RhCl adsorbed on Rh(211) precovered with 3.7 P per nm², 1.07 nm² cell by rev-vdW-DF2 -> q_Bader(ads) -0.25 e, Δφ on adsorption 0.00 eV, highest harmonic vibrational frequency of the adsorbate 232 cm-1
ruthenium monosilicide (Pm-3m), single additional V atom, having taken the site of one Si, which it pushed off by r²SCAN -> V magnetic moment 1.66 μB, relaxation volume ΔV_rel 26.2 Å^3, nearest V–Si separation 2.59 Å, nearest V–Ru separation 2.61 Å
amorphous Ga-Zn-O with Ga:Zn = 5:1, O atom (bonded to 3 Ga; 3.45 Å from the defect) at an O vacancy (charge +2; the missing O was bonded to 4 Ga; nearest metals Ga at 2.0 Å, Ga at 2.1 Å, Ga at 2.3 Å, Ga at 2.4 Å and Ga at 3.6 Å) by r²SCAN (remark: not checked against measurements; a learned potential made the glass; without the cell's charged background, about 0.2 eV higher per unit of positive charge; with the core hole its sign may differ) -> initial-state O 1s core-level shift (CLS) from the mean O binding energy in the defect-free film 0.23 eV, O 1s binding energy shift in the initial-state approximation, relative to the same atom without the defect 0.06 eV
Al2SiO5 on GaN(0001), Ga dangling bond (backed by three N) with added F (charge 0; 0.2 Å into the GaN from the interface at the Ga face (0001) of GaN; nearest its centre are F at 0.9 Å, Ga at 0.9 Å and N at 2.1 Å) in a stack by PBEsol on HSE06 geometries (remark: atoms' shifts narrowly missed their lab check; one small model of the interface) -> defect-induced Al 2p BE shift in the initial-state approximation (one atom, 2.9 Å from the defect center) 0.04 eV, defect-induced Ga 2p BE shift in the initial-state approximation (one atom, 3.0 Å from the defect center) 0.03 eV, defect-induced O 1s core-level binding energy shift (initial-state approximation, single atom at 3.3 Å from the defect centre, lower-valued of 2 groups there) -0.29 eV, initial-state ΔBE(O 1s) due to the defect (avg. of 2 atoms, higher ΔBE of 2 site types 3.3 Å from defect center) -0.11 eV, defect-induced Ga 2p BE shift in the initial-state approximation (one atom, 3.4 Å from the defect center) 0.06 eV, defect-induced O 1s BE shift in the initial-state approximation (one atom, 3.5 Å from the defect center) -0.24 eV
TaN (P-62m), Be on N's site by PBEsol on r2SCAN geometries (remark: not checked against measurements; may not be converged with the cell's size) -> defect formation energy of dissolved Be, chemical potentials set by bulk Be and N2 5.24 eV
Si–N bond cleavage by F⁻ in the silicon nitride cluster model SiF3-NHSiH3 in aqueous solution, 2 further explicit waters, etchant at 1 mol/L, associative path by PBE0-D3(BJ)/SMD//B3LYP-D4 (remark: this method missed its lab check) -> free energy of the Si–N bond-breaking transition state TS4 relative to the isolated reactants at 25 °C -40.0 kJ mol⁻¹, Gibbs energy ΔG of the post-reactive complex relative to the reactants at infinite separation (25 °C) -60.5 kJ mol⁻¹
HCl-dosed clean amorphous HfO2, 2.5 HCl/nm², recoil ejection of Hf from the surface, kick along the outward normal to the Hf atom, which has 5 Hf-O and 2 Hf-Cl bonds to the surface and lies 1.56 Å below the highest atom, 1.19 nm² cell at 0 K by r2SCAN molecular dynamics (remark: not checked against measurements; may be off, as the trajectory didn't conserve energy well; a learned potential made the glass) -> estimated outward kinetic energy E_k retained by HfClO(OH) after ejection by a recoil of 19.06 eV 0.91 eV
the aqueous cleavage of the Si-C bond of SiF3-CH2Cl (a cluster model of a low-k film, as made or after a plasma) by OH⁻, 3 further explicit waters, etchant at 1 mol/L, associative path by PBE0-D3(BJ)/SMD//B3LYP-D4 (remark: this method missed its lab check) -> Gibbs energy of activation at 25 °C taken as the largest increase from the reactants or any preceding minimum 123.9 kJ mol⁻¹, per-bond log10 TST rate (rate in s⁻¹) for 1 M etchant at T = 25 °C -8.9
SnS-type SnSiSeTe monolayer in which Si and Se sit on the upper side and Sn and Te on the lower side, in a form with the polar displacement turned along the zigzag axis, on the polar form's lattice by r2SCAN+rVV10 (remark: not checked against measurements; the gap closes away from the polar form, so it's sensitive to the k-mesh) -> total energy with respect to the polar structure 710.81 meV per 4-atom cell
one Co adatom at the A step of Mg(0001), the step with a square microfacet by transition-state theory on RPBE with r2SCAN+rVV10's prefactor (remark: the same calculation in r2SCAN+rVV10 missed its lab check on barriers; the adatom is metastable, as it's lower once it enters or rearranges the surface; the prefactor is assumed, and may be tenfold off; only a scale, as the barrier is under 3 kT) -> Γ_ex per path for step descent at 25 °C 9.3e+11 s⁻¹, Γ_ex per path for step descent at 100 °C 1e+12 s⁻¹, Γ_ex per path for step descent at 250 °C 1.2e+12 s⁻¹, Γ_ex per path for step descent at 400 °C 1.3e+12 s⁻¹
Ni(CH2CHCH2)Cp adsorbed on Ni-terminated δ-Ni2Si(100) (axes b < a < c) precovered with 13.4 Si per nm², 1.05 nm² cell by RPBE//rev-vdW-DF2 (remark: the same calculation in rev-vdW-DF2 missed its lab check on clean surfaces; it binds differently on the clean surface) -> adsorption energy difference from the bare surface (positive if weaker) 0.32 eV
SiH2Cl2(ads) → SiH2Cl(ads) + Cl(ads) on Si-terminated NbSi2(10-12), CH3-precovered at 7.8 nm⁻², 1.53 nm² cell by harmonic transition-state theory on RPBE//rev-vdW-DF2 (remark: the surface itself rearranges; the layer rearranges into a higher form than its reference, and a lower one may exist; may include a further rebuilding of the surface) -> log10 k_b (s⁻¹ per site, unit coverages) at 300 °C 0.8
the reaction IrCp(CO)2* → IrCp(CO)* + CO* on Ir(111) precovered with 1.2 (Cp) per nm², 1.61 nm² cell by RPBE//rev-vdW-DF2 (remark: it binds differently on the clean surface) -> difference in gas-referenced transition-state energy between the covered and clean surfaces (covered − clean) 0.79 eV
cobalt metal (Fm-3m), solute element Al at the (111)-oriented free surface, unreconstructed, with the B step (close-packed, with a triangular microfacet), on the vicinal (332) surface with terraces 11.3 Å wide, one Al per 7.3 Å of step by GGA-PBEsol (remark: the same calculation in r2SCAN+rVV10 missed its lab check) -> step binding energy (most stable step site vs. most stable terrace site, positive if the step is favored) 0.09 eV, shift in step-edge energy per unit length for terrace-to-step transfer of aluminum -13 meV/Å, log10 of the step-to-terrace site occupancy ratio (most stable site of each, dilute Boltzmann estimate at 25 °C) 1.6, log10 of the step-to-terrace site occupancy ratio (most stable site of each, dilute Boltzmann estimate at 200 °C) 1.0, log10 of the step-to-terrace site occupancy ratio (most stable site of each, dilute Boltzmann estimate at 400 °C) 0.7
α-aluminum(III) oxide, Y_Al-La_Al complex, charge -1, spin 1/2, about C1 symmetry, nucleus: La with 9 O at 2.18 to 3.06 Å, part of the defect, 3.37 Å from the atom with the most spin by PBEsol on HSE06 geometries -> local spin population from Voronoi analysis 0.206 electrons
Si(100)-(2×1):H (one H per dimer atom), reaction Si-H* + Si(OEt)4 → Si-OEt* + SiH(OEt)3 (ligand's swap with surface hydrogen), 1.18 nm² cell by rev-vdW-DF2//r2SCAN+rVV10 (remark: not checked against measurements; a lower path may exist) -> activation energy from the adsorbed state 1.28 eV, E_TS relative to the separated reactants 0.68 eV, reverse barrier from the adsorbed products 0.84 eV, maximum rise in energy from any state to a later one on the full reaction and desorption profile 1.28 eV
glassy InGaZnO4, O atom (neighbours Ga at 1.87 Å (which has 5 O), In at 1.99 Å (5 O), In at 2.17 Å (6 O); 2.56 Å from the defect) at an O vacancy (charge +2; the missing O was bonded to 2 In and 2 Ga; nearest metals In at 2.2 Å, Ga at 2.3 Å, Ga at 2.4 Å, In at 2.7 Å and Ga at 3.3 Å), 1 eV broadening, energy scale calibrated to ZnO's measured peak by LAK with a full core hole on r2SCAN geometries (remark: not checked against measurements; a learned potential made the glass) -> absolute height of the 1st of 3 peaks in the oxygen K-edge absorption spectrum 0.64 Mb, σ_peak (O K-edge, 2nd of 3 peaks) 0.97 Mb, photoabsorption cross-section σ at the 3rd of 3 O K-edge peaks 0.71 Mb
α-cristobalite SiO2(101) with 4.9 NH2 per nm², surface N atom (bonded to 3 H and Si; donating an H bond to Br, donating an H bond to N; 0.1 Å below the adsorbate-free surface's top heavy atom) beside reacted HBr (split into Br (with no bond to the surface) and H (on N)), coverage 0.61 per nm² by r2SCAN+rVV10 (remark: one of several forms of this termination; the surface is metastable, as it has a lower form; other products may be lower) -> shortest N–H bond 1.02 Å, largest bonded N–H distance 1.10 Å, length of the N–Si bond 1.80 Å, H···N hydrogen-bond length (as donor) 2.17 Å, H···Br hydrogen-bond length (as donor) 2.01 Å
LaAlO3 with an amorphous structure, one H2O molecule, at one cell's lowest site, centred 2.41 Å from the nearest atom of the undisturbed glass, closest contact H to O 1.53 Å, at rest by r2SCAN+rVV10 (remark: a learned potential made the glass; for the intact gas, which may also react with the glass) -> highest harmonic eigenfrequency of the guest with the glass immobilised 3140 cm-1, 2nd highest guest harmonic frequency in the frozen-host approximation 2680 cm-1, 3rd highest harmonic frequency from the guest-only partial Hessian 1470 cm-1, 4th highest harmonic frequency from the guest-only partial Hessian 1140 cm-1, 5th highest harmonic frequency from the guest-only partial Hessian 880 cm-1, 6th highest harmonic frequency from the guest-only partial Hessian 810 cm-1
CH3CH2CHC* → CH3CHCHC* + H* step on the (001) face of Al/Cu-terminated η2-CuAl, indexed with b < c < a by rev-vdW-DF2 -> stretched C-H bond length in the TS geometry (bond breaking) 1.70 Å, imaginary frequency of the transition state (magnitude, rigid slab) 906 cm-1, q_Bader(ads) at the TS -2.01 e, ΔZPE‡ (forward) -0.18 eV
zinc-blende GaAs (F-43m), interstitial W, charge +1, spin 1/2, about C3v symmetry, nucleus: W with 4 Ga at 2.57 to 2.74 Å and 6 As at 2.78 to 2.89 Å, part of the defect and with the most spin by r2SCAN on HSE06 geometries -> local spin population from Voronoi analysis 0.705 electrons
reaction [TiO(H2O)5]²⁺ + C2H4O3 ⇌ [Ti(C2H3O3)(OH)(H2O)4]²⁺ + H2O in aqueous solution, ligand, in any protonation state: glycolate by PBE0-D3(BJ)/SMD//B3LYP-D4 with 12 explicit outer waters (remark: not checked against measurements, and ωB97M-V/SMD's mean absolute error on binding constants is 2.5 log units) -> log K at 25 °C 2.0
aqueous-phase rupture of the Si–O linkage in Si(OSiH3)2(OH)-OH, a cluster mimicking SiO2, by a pair of HF molecules, 3 further explicit waters, etchant at 1 mol/L, its parts already together, associative path by LC-ωPBE-D3(BJ)/SMD//B3LYP-D4 (remark: this method missed its lab check) -> Gibbs energy of activation at 25 °C taken as the largest increase from the reactants or any preceding minimum 66.1 kJ mol⁻¹, log10 k (Eyring, per bond, k in s⁻¹, 25 °C, 1 M preassociated etchant) 1.2
niobium(III) nitride (P-6m2), K diffusion by exchange with a vacancy, on Nb's site, paired with a vacancy of Nb by r²SCAN (remark: not checked against measurements; a structure wasn't relaxed in its final electronic state; activation energies built on it missed their lab check) -> E_m in the (001) plane 3.07 eV, upper bound on the barrier to 3D long-range migration, E_m 3.46 eV, peak energy of the highest impurity–vacancy exchange step, measured from the most strongly bound impurity–vacancy pair 0.33 eV